DFT results

DFT (PBEsol) run on Ti5Ni3 (P4/mmm), (110) surface, 4.2 Å film finished: electronic density of states near the Fermi level (within about 0.2 eV) = 1.341 states/eV per atom
r2SCAN meta-GGA run on AlCo2Si(1 1 0) (P4/mmm), thickness t = 15.2 Å finished: electronic density of states near the Fermi level (within about 0.2 eV) = 0.519 states/eV per atom
r2SCAN meta-GGA run on Zn4AuHf (P6/mmm) finished: electronic density of states near the Fermi level (within about 0.2 eV) = 0.341 states/eV per atom
WC run on ZrAu2, (110) film, about 10 Å thick finished: electronic density of states near the Fermi level (within about 0.2 eV) = 0.501 states/eV per atom
TM run on CuAg8(1 0 0) (P-1), thickness t = 9.4 Å finished: electronic density of states near the Fermi level (within about 0.2 eV) = 0.280 states/eV per atom
HSE06 hybrid DFT run on CrB-type yttrium monosilicide(0 0 1), thickness t = 17.1 Å finished: electronic density of states near the Fermi level (within about 0.2 eV) = 0.428 states/eV per atom
r2SCAN meta-GGA run on PtPdCu2 (Fm-3m), (110) surface, 6.3 Å film (remark: doubtful) finished: electronic density of states near the Fermi level (within about 0.2 eV) = 1.236 states/eV per atom
rev-vdW-DF2 run on VSn2S4Se2 (C2/m) finished: electronic density of states near the Fermi level (within about 0.2 eV) = 0.516 states/eV per atom, spin polarization near E_F = 64.08 %, largest atomic spin magnetic moment = 1.006 μB